{"compound": "on Ir(211), the step Ir(cyclo-CCHCHCHCH)(a) → Ir(a) + cyclo-CCHCHCHCH(a)", "method": "harmonic transition-state theory on rev-vdW-DF2", "remark": "this method missed its lab check on barriers; an adsorbate's ring lies on the surface, and has nearly left its metal", "log10 of the rate constant of the forward reaction in s⁻¹ at 200 °C": -1.5, "log10 of the rate constant of the forward reaction in s⁻¹ at 300 °C": 1.1, "log10 of the rate constant of the forward reaction in s⁻¹ at 400 °C": 2.9}
{"compound": "the reaction SiBrCl* → SiCl* + Br* on Mo/Si-terminated tetragonal MoSi2(110)", "method": "harmonic transition-state theory on RPBE//rev-vdW-DF2", "log10 of the rate constant of the forward reaction in s⁻¹ at 200 °C": 11.6, "log10 of the rate constant of the forward reaction in s⁻¹ at 300 °C": 11.7, "log10 of the rate constant of the forward reaction in s⁻¹ at 400 °C": 11.8, "log10 kb (s⁻¹ per site, unit coverages) at 300 °C": 7.9}
{"compound": "H2O2(ads) → 2 OH(ads) on Rh(111) with 11.9 preadsorbed O atoms per nm²", "system": "surface cell area 1.01 nm²", "method": "harmonic transition-state theory on RPBE//rev-vdW-DF2", "log10 of the rate constant of the forward reaction in s⁻¹ at 200 °C": 8.6, "log10 of the rate constant of the forward reaction in s⁻¹ at 300 °C": 9.4, "log10 of the rate constant of the forward reaction in s⁻¹ at 400 °C": 9.9, "log10 kb (s⁻¹ per site, unit coverages) at 300 °C": 2.5}
{"compound": "dissociation of adsorbed HCHO into adsorbed CH2 and O on the Al/Ru-terminated RuAl(110) surface", "method": "harmonic transition-state theory on optB88-vdW//rev-vdW-DF2", "remark": "the same calculation in rev-vdW-DF2 missed its lab check on barriers", "log10 of the rate constant of the forward reaction in s⁻¹ at 200 °C": 6.7, "log10 of the rate constant of the forward reaction in s⁻¹ at 300 °C": 7.8, "log10 of the rate constant of the forward reaction in s⁻¹ at 400 °C": 8.7, "log10 kb (s⁻¹ per site, unit coverages) at 300 °C": 0.3, "log10 of the reactive sticking coefficient at 300 °C": 0.0}
{"compound": "chlorine transfer from adsorbed SiCl3F to the Si-terminated HfSi(210) surface (b < c < a setting) to form adsorbed SiCl2F", "method": "harmonic transition-state theory on RPBE//rev-vdW-DF2", "remark": "the saddle is mainly another motion than the bond's breaking; the reactant is unbound in this method, so this means little", "log10 of the rate constant of the forward reaction in s⁻¹ at 200 °C": 8.4, "log10 of the rate constant of the forward reaction in s⁻¹ at 300 °C": 9.1, "log10 of the rate constant of the forward reaction in s⁻¹ at 400 °C": 9.6}
{"compound": "adsorbed Al(C2H5)2 splitting into adsorbed Al(C2H5) and C2H5 on θ-CuAl2(101) (Al/Cu-terminated)", "method": "harmonic transition-state theory on r2SCAN+rVV10//rev-vdW-DF2", "remark": "the same calculation in rev-vdW-DF2 missed its lab check on barriers", "log10 of the rate constant of the forward reaction in s⁻¹ at 200 °C": 9.7, "log10 of the rate constant of the forward reaction in s⁻¹ at 300 °C": 10.1, "log10 of the rate constant of the forward reaction in s⁻¹ at 400 °C": 10.4, "log10 kb (s⁻¹ per site, unit coverages) at 300 °C": 7.2}
{"compound": "bond scission in Ni(CO)4* giving Ni(CO)3* and CO* on the Si-terminated (111) facet of NiSi2 bearing 15.6 Si adatoms per nm²", "system": "surface cell area 1.15 nm²", "method": "harmonic transition-state theory on optB88-vdW//rev-vdW-DF2", "remark": "the same calculation in rev-vdW-DF2 missed its lab check on clean surfaces' barriers", "log10 of the rate constant of the forward reaction in s⁻¹ at 200 °C": 4.9, "log10 of the rate constant of the forward reaction in s⁻¹ at 300 °C": 6.0, "log10 of the rate constant of the forward reaction in s⁻¹ at 400 °C": 6.9, "log10 kb (s⁻¹ per site, unit coverages) at 300 °C": 4.7, "log10 of the reactive sticking coefficient at 300 °C": -6.6}
{"compound": "surface reaction SiBr2Cl2* → SiBrCl2* + Br* over ZrSi2(021), Si-terminated, axes c < a < b", "method": "harmonic transition-state theory on r2SCAN+rVV10//rev-vdW-DF2", "remark": "the same calculation in rev-vdW-DF2 missed its lab check on barriers; DFT didn't follow the whole path", "log10 of the rate constant of the forward reaction in s⁻¹ at 200 °C": 9.8, "log10 of the rate constant of the forward reaction in s⁻¹ at 300 °C": 10.3, "log10 of the rate constant of the forward reaction in s⁻¹ at 400 °C": 10.6, "log10 kb (s⁻¹ per site, unit coverages) at 300 °C": -6.9, "log10 of the reactive sticking coefficient at 300 °C": -3.0}
{"compound": "the reaction Ni(CH2CHCH2)(Cp)* → Ni(CH2CHCH)(Cp)* + H* on Ni/Si-terminated NiSi(010) (axes b < a < c)", "method": "harmonic transition-state theory on rev-vdW-DF2", "remark": "this method missed its lab check on barriers", "log10 of the rate constant of the forward reaction in s⁻¹ at 200 °C": 5.0, "log10 of the rate constant of the forward reaction in s⁻¹ at 300 °C": 6.5, "log10 of the rate constant of the forward reaction in s⁻¹ at 400 °C": 7.5, "log10 of the reactive sticking coefficient at 300 °C": 0.0}
{"compound": "the reaction Ru(cymene)(chd)* → Ru(chd)* + cymene* on Ru(0001) precovered with 5.0 H per nm²", "system": "1.59 nm² cell, chd: 1,3-cyclohexadiene, cymene: p-cymene", "method": "harmonic transition-state theory on optB88-vdW//rev-vdW-DF2", "remark": "the same calculation in rev-vdW-DF2 missed its lab check on clean surfaces' barriers; the search may have missed a lower arrangement of the layer; DFT didn't follow the whole path; may be too fast, as any rise to the separated fragments isn't counted", "log10 of the rate constant of the forward reaction in s⁻¹ at 200 °C": 2.8, "log10 of the rate constant of the forward reaction in s⁻¹ at 300 °C": 4.6, "log10 of the rate constant of the forward reaction in s⁻¹ at 400 °C": 5.8}
{"compound": "the reaction SiH3N(CH3)2* → SiH2N(CH3)2* + H* on Si-terminated IrSi(011) (axes b < a < c) precovered with 3.8 PF3 per nm²", "system": "1.57 nm² cell", "method": "harmonic transition-state theory on rev-vdW-DF2", "remark": "this method missed its lab check on clean surfaces' barriers; the layer rearranges into a higher form than its reference, and a lower one may exist; may be too fast, as any rise to the separated fragments isn't counted", "log10 of the rate constant of the forward reaction in s⁻¹ at 200 °C": 9.0, "log10 of the rate constant of the forward reaction in s⁻¹ at 300 °C": 9.6, "log10 of the rate constant of the forward reaction in s⁻¹ at 400 °C": 10.1}
{"compound": "SiH3N(CH3)2* scission to SiH2N(CH3)2* + H* over Ni-terminated δ-phase Ni2Si (100) (lattice axes b < a < c) carrying 2.9 preadsorbed PF3 per nm²", "system": "surface cell area 1.05 nm²", "method": "harmonic transition-state theory on RPBE//rev-vdW-DF2", "remark": "the layer rearranges into a higher form than its reference, and a lower one may exist; an adsorbed state may be short-lived; it may split as it lands; may be too fast, as any rise to the separated fragments isn't counted", "log10 of the rate constant of the forward reaction in s⁻¹ at 200 °C": 13.0, "log10 of the rate constant of the forward reaction in s⁻¹ at 300 °C": 13.1, "log10 of the rate constant of the forward reaction in s⁻¹ at 400 °C": 13.1}
{"compound": "reaction H2* + Cl* → HCl* + H* on Si-terminated MnP-type RhSi(011) (axes b < a < c) precovered with 8.8 Cl per nm²", "system": "surface cell area 1.58 nm²", "method": "harmonic transition-state theory on r2SCAN+rVV10//rev-vdW-DF2", "remark": "the same calculation in rev-vdW-DF2 missed its lab check on clean surfaces' barriers", "lg(kf/s⁻¹) at 200 °C, site-normalised, unit coverages": 6.4, "lg(kf/s⁻¹) at 300 °C, site-normalised, unit coverages": 7.5, "lg(kf/s⁻¹) at 400 °C, site-normalised, unit coverages": 8.3, "log10 kb (s⁻¹ per site, unit coverages) at 300 °C": 6.9}
{"compound": "the reaction CHOH* → HCO* + H* on Si/Ti-terminated C54-TiSi2(131) (axes a < b < c)", "method": "harmonic transition-state theory on rev-vdW-DF2", "remark": "this method missed its lab check on barriers", "log10 of the rate constant of the forward reaction in s⁻¹ at 200 °C": 8.6, "log10 of the rate constant of the forward reaction in s⁻¹ at 300 °C": 9.3, "log10 of the rate constant of the forward reaction in s⁻¹ at 400 °C": 9.8, "log10 kb (s⁻¹ per site, unit coverages) at 300 °C": 1.5}
{"compound": "Si3H8(ads) → SiH3SiH2(ads) + SiH3(ads) on Mo3Si(110) (Si termination, O precoverage 17.0 nm⁻²)", "system": "surface cell area 1.35 nm²", "method": "harmonic transition-state theory on rev-vdW-DF2", "remark": "this method missed its lab check on clean surfaces' barriers; the surface itself rearranges; the layer rearranges into a lower form than its reference; an adsorbed state may be short-lived; it may split as it lands; the layer has a lower arrangement that the search missed; the program warned about an electronic state; counts from the reactant's rearranged layer; the top may be too high, as its layer is in a higher form than the reactant's; the search may have missed a lower arrangement of the layer; may include a further rebuilding of the surface; no saddle, and the path may rise further", "log10 of the rate constant of the forward reaction in s⁻¹ at 200 °C": -17.1, "log10 of the rate constant of the forward reaction in s⁻¹ at 300 °C": -11.6, "log10 of the rate constant of the forward reaction in s⁻¹ at 400 °C": -7.8}
{"compound": "the reaction CH3CCH* → CH3C* + CH* on Co/Si-terminated CoSi2(110)", "method": "harmonic transition-state theory on r2SCAN+rVV10//rev-vdW-DF2", "remark": "the same calculation in rev-vdW-DF2 missed its lab check on barriers", "log10 of the rate constant of the forward reaction in s⁻¹ at 200 °C": -7.3, "log10 of the rate constant of the forward reaction in s⁻¹ at 300 °C": -3.7, "log10 of the rate constant of the forward reaction in s⁻¹ at 400 °C": -1.2, "log10 kb (s⁻¹ per site, unit coverages) at 300 °C": -3.1, "log10 of the reactive sticking coefficient at 300 °C": 0.0}
{"compound": "elementary step CH3CH2NCH2* + * → CH2CH2NCH2* + H* on Ni2Al3(10-11) with Al termination", "method": "harmonic transition-state theory on rev-vdW-DF2", "remark": "this method missed its lab check on barriers", "log10 of the rate constant of the forward reaction in s⁻¹ at 200 °C": -3.5, "log10 of the rate constant of the forward reaction in s⁻¹ at 300 °C": -0.7, "log10 of the rate constant of the forward reaction in s⁻¹ at 400 °C": 1.2, "log10 kb (s⁻¹ per site, unit coverages) at 300 °C": -0.4, "log10 of the reactive sticking coefficient at 300 °C": 0.0}
{"compound": "dissociation of adsorbed Rh(CH2CHCH2)(CO)2 into adsorbed Rh(CH2CHCH2)(CO) and CO on mixed Al/Rh-terminated RhAl(110) precovered with 15.8 aluminum atoms per nm²", "system": "surface cell area 1.01 nm²", "method": "harmonic transition-state theory on rev-vdW-DF2", "remark": "this method missed its lab check on clean surfaces' barriers; the surface itself rearranges; may be too fast, as any rise to the separated fragments isn't counted", "log10 of the rate constant of the forward reaction in s⁻¹ at 200 °C": 7.0, "log10 of the rate constant of the forward reaction in s⁻¹ at 300 °C": 8.0, "log10 of the rate constant of the forward reaction in s⁻¹ at 400 °C": 8.7, "log10 of the reactive sticking coefficient at 300 °C": 0.0}
{"compound": "P(CH3)3 loss from adsorbed Cu(P(CH3)3) to give Cu* + P(CH3)3* on Al/Cu-terminated η2-CuAl(001) (b < c < a setting)", "method": "harmonic transition-state theory on RPBE//rev-vdW-DF2", "log10 of the rate constant of the forward reaction in s⁻¹ at 200 °C": 2.1, "log10 of the rate constant of the forward reaction in s⁻¹ at 300 °C": 3.9, "log10 of the rate constant of the forward reaction in s⁻¹ at 400 °C": 5.2, "log10 kb (s⁻¹ per site, unit coverages) at 300 °C": 7.6}
{"compound": "cleavage of EtCp from Al(CH3CH(CH2)CH3)2(EtCp)*, giving adsorbed Al(CH3CH(CH2)CH3)2* and EtCp*, on Al/Ir-terminated IrAl(110)", "method": "harmonic transition-state theory on RPBE//rev-vdW-DF2", "remark": "an adsorbate's ring lies on the surface, and has nearly left its metal; no saddle was found on the path", "log10 of the rate constant of the forward reaction in s⁻¹ at 200 °C": 13.0, "log10 of the rate constant of the forward reaction in s⁻¹ at 300 °C": 13.1, "log10 of the rate constant of the forward reaction in s⁻¹ at 400 °C": 13.1}
{"compound": "MoF5(ads) → MoF4(ads) + F(ads) on Mo(110) at a CH3 precoverage of 7.1 nm⁻²", "system": "surface cell area 1.12 nm²", "method": "harmonic transition-state theory on optB88-vdW//rev-vdW-DF2", "remark": "the same calculation in rev-vdW-DF2 missed its lab check on clean surfaces' barriers; the layer rearranges into a higher form than its reference, and a lower one may exist; the barrier may be too high, as the path starts above the reactants' lowest state; may be too fast, as any rise to the separated fragments isn't counted", "log10 of the rate constant of the forward reaction in s⁻¹ at 200 °C": 7.6, "log10 of the rate constant of the forward reaction in s⁻¹ at 300 °C": 8.5, "log10 of the rate constant of the forward reaction in s⁻¹ at 400 °C": 9.2}
{"compound": "surface reaction MoN(PF3)(ads) → MoN(ads) + PF3(ads) on Mo/N-terminated β-Mo2N(001)", "method": "harmonic transition-state theory on rev-vdW-DF2", "remark": "this method missed its lab check on barriers; a ligand is bound by another atom than usual; no saddle was found on the path", "log10 of the rate constant of the forward reaction in s⁻¹ at 200 °C": 9.1, "log10 of the rate constant of the forward reaction in s⁻¹ at 300 °C": 10.0, "log10 of the rate constant of the forward reaction in s⁻¹ at 400 °C": 10.6}
{"compound": "the reaction cyclo[CH2CH2CH2CH2CH]* → cyclo[CH2CH2CH2CHCH]* + H* on Al-terminated NiAl(100)", "method": "harmonic transition-state theory on r2SCAN+rVV10//rev-vdW-DF2", "remark": "the same calculation in rev-vdW-DF2 missed its lab check on barriers", "log10 of the rate constant of the forward reaction in s⁻¹ at 200 °C": 3.7, "log10 of the rate constant of the forward reaction in s⁻¹ at 300 °C": 5.3, "log10 of the rate constant of the forward reaction in s⁻¹ at 400 °C": 6.5, "log10 kb (s⁻¹ per site, unit coverages) at 300 °C": 0.4}
{"compound": "reaction TiBr4* + H* → TiBr3* + HBr* on Al-terminated γ-TiAl(110) precovered with 8.8 H per nm²", "system": "surface cell area 1.37 nm²", "method": "harmonic transition-state theory on optB88-vdW//rev-vdW-DF2", "remark": "the same calculation in rev-vdW-DF2 missed its lab check on clean surfaces' barriers; the layer rearranges into a higher form than its reference, and a lower one may exist; the path's real top is probably higher; only an estimate, as no saddle converged; may be too fast, as any rise to the separated fragments isn't counted", "lg(kf/s⁻¹) at 200 °C, site-normalised, unit coverages": -12.9, "lg(kf/s⁻¹) at 300 °C, site-normalised, unit coverages": -8.2, "lg(kf/s⁻¹) at 400 °C, site-normalised, unit coverages": -4.9}